ordered Sc2In0.5Ga0.5 [Amm2] | DFT (r2SCAN) | density of states within about 0.4 eV of the Fermi energy: 1.114 states/eV per atom
indium phosphide [P6_3/mmc] | DFT (r2SCAN) | density of states within about 0.4 eV of the Fermi energy: 0.302 states/eV per atom
Zr3Nb3Sn2Pb [P-62m] | hybrid DFT (HSE06) | density of states within about 0.4 eV of the Fermi energy: 0.774 states/eV per atom
Ti3AlC2 [P63/mmc], Cl substituting for C, 1 in 16 | DFT (LDA) | density of states within about 0.4 eV of the Fermi energy: 0.380 states/eV per atom
Y3Pd2Al7 [R-3m] | hybrid DFT (HSE06) | density of states within about 0.4 eV of the Fermi energy: 0.387 states/eV per atom | G_Hill: 65.55 GPa | Young's modulus E in the Hill approximation: 160.6 GPa | elastic stiffness coefficient c11: 178.4 GPa | elastic stiffness coefficient c12: 48.61 GPa | elastic stiffness coefficient c13: 55.88 GPa
ordered Hf0.5Ti0.5SeTe [P3m1], As substituting for Te (site 1 of 4), site fraction 1/12 | HSE06+D3(BJ) | density of states within about 0.4 eV of the Fermi energy: 0.220 states/eV per atom
Mn2FeGa [Fm-3m] | DFT (PBEsol) | density of states within about 0.4 eV of the Fermi energy: 1.028 states/eV per atom | spin polarization near the Fermi level: 30.07 % | largest local spin magnetic moment μ_spin: 2.585 Bohr magnetons
CdRh4Zn2Ge [P4/mmm] | HSE12s | density of states within about 0.4 eV of the Fermi energy: 0.259 states/eV per atom
rutile vanadium dioxide [P4_2/mnm], Ti substituting for vanadium, site fraction 1/8 | DFT (r2SCAN) | density of states within about 0.4 eV of the Fermi energy: 0.392 states/eV per atom | spin polarization near the Fermi level: 99.54 % | total magnetic moment per cell: 7 Bohr magnetons | largest local spin magnetic moment μ_spin: 1.149 Bohr magnetons
rock-salt niobium monocarbide, N substituting for C, doped with 6.25% nitrogen | DFT (PBEsol) | density of states within about 0.4 eV of the Fermi energy: 0.354 states/eV per atom
TiMoN [P4/nmm], neutral Ti vacancy defect, 24 atoms/cell | SCAN+rVV10 | density of states within about 0.4 eV of the Fermi energy: 0.486 states/eV per atom
TaCu2 [P6/mmm], Zr substituting for Ta, site fraction 1/12 | DFT (r2SCAN) | density of states within about 0.4 eV of the Fermi energy: 0.294 states/eV per atom
Ta6VC7 [R-3m], Nb substituting for Ta (site 3 of 3), doped with 16.7% niobium | DFT (PBEsol) | density of states within about 0.4 eV of the Fermi energy: 0.358 states/eV per atom
Pt3In2 [P63/mmc], Pb substituting for In (site 2 of 3), 1 in 16 | DFT (PBEsol) | density of states within about 0.4 eV of the Fermi energy: 0.231 states/eV per atom
Ta2Pd9Ga [P4/mmm] | AM05 | density of states within about 0.4 eV of the Fermi energy: 0.714 states/eV per atom
La9Al3N2 [P-3m1] | OFR2 | density of states within about 0.4 eV of the Fermi energy: 0.881 states/eV per atom
Ti2Nb4CN5 [P1] | r²SCAN+D3(BJ) | density of states within about 0.4 eV of the Fermi energy: 0.413 states/eV per atom
NbPd9Ag2 [P4/mmm], neutral Pd-on-Ag antisite, 24 atoms/cell | rev-vdW-DF2 | density of states within about 0.4 eV of the Fermi energy: 0.912 states/eV per atom
MgYSc2Cu4 [R-3m], Fe substituting for Cu (11-fold site), 1 in 16 | DFT (r2SCAN) | density of states within about 0.4 eV of the Fermi energy: 0.605 states/eV per atom
V7Ru [Im-3m] | AM05 | density of states within about 0.4 eV of the Fermi energy: 1.288 states/eV per atom
VSb2Se4 [P-1], W substituting for V (site 1 of 2), 1 in 4 | vdW-DF-C09 (remark: doubtful: the run may have ended in a false, metastable or unconverged electronic or spin state) | density of states within about 0.4 eV of the Fermi energy: 0.610 states/eV per atom | spin polarization near the Fermi level: 44.10 % | total magnetic moment per cell: 8.528 Bohr magnetons
CaV4O10 [Pm], Ti substituting for vanadium (site 2 of 4), site fraction 1/8 | DFT (PBEsol) (remark: doubtful: the cell isn't fully relaxed) | density of states within about 0.4 eV of the Fermi energy: 0.220 states/eV per atom | spin polarization near the Fermi level: 19.09 % | total magnetic moment per cell: 0.699 Bohr magnetons | largest local spin magnetic moment μ_spin: 0.336 Bohr magnetons
Ge2Si2C [Cm], neutral Ge vacancy defect (next to 1 C), 50 atoms/cell | HISS | density of states within about 0.4 eV of the Fermi energy: 0.109 states/eV per atom
In3Au6BiSb2 [Cm] | BLYP | density of states within about 0.4 eV of the Fermi energy: 0.360 states/eV per atom
Fe5Co2Pd2Ni [P4/mmm] | DFT (PBEsol) | density of states within about 0.4 eV of the Fermi energy: 0.867 states/eV per atom | spin polarization near the Fermi level: -52.29 % | G_Hill: 87.20 GPa | Young's modulus E in the Hill approximation: 229.6 GPa | elastic stiffness coefficient c11: 329.9 GPa | elastic stiffness coefficient c12: 108.0 GPa
MnIr2Co [P4/mmm], neutral N interstitial, 32-atom cell | r²SCAN+rVV10 (remark: doubtful) | density of states within about 0.4 eV of the Fermi energy: 0.885 states/eV per atom | spin polarization near the Fermi level: 12.20 % | total magnetic moment per cell: 33.38 Bohr magnetons | largest local spin magnetic moment μ_spin: 3.353 Bohr magnetons
Cr2Ga [I4/mmm] | WC | density of states within about 0.4 eV of the Fermi energy: 0.785 states/eV per atom
VTa2NbC4 [R-3m] | HISS | density of states within about 0.4 eV of the Fermi energy: 0.284 states/eV per atom
Hf4C2AsS [P-6m2], Si substituting for As, site fraction 1/4 | HISS | density of states within about 0.4 eV of the Fermi energy: 0.263 states/eV per atom
Hf5NbRu6 [Immm] | DFT (PBEsol) | density of states within about 0.4 eV of the Fermi energy: 0.510 states/eV per atom | G_Hill: 95.52 GPa | Young's modulus E in the Hill approximation: 250.3 GPa | Hill-averaged Poisson ratio: 0.310 | longitudinal acoustic velocity (polycrystalline average): 5.070 km s⁻¹ | transverse sound velocity v_t of the polycrystalline aggregate: 2.661 km s⁻¹
Fe6Co4PdNi [P4mm], Mn substituting for Co (next to 5 Co and 8 Fe), 25% Mn | AM05 | density of states within about 0.4 eV of the Fermi energy: 1.100 states/eV per atom | spin polarization near the Fermi level: -38.87 % | total magnetic moment per cell: 22.38 Bohr magnetons | largest local spin magnetic moment μ_spin: 2.803 Bohr magnetons
Sc5CuZn4 [P4/mmm], neutral Sc vacancy defect (site 1 of 3), 40 atoms/cell | r²SCAN+rVV10 | density of states within about 0.4 eV of the Fermi energy: 0.734 states/eV per atom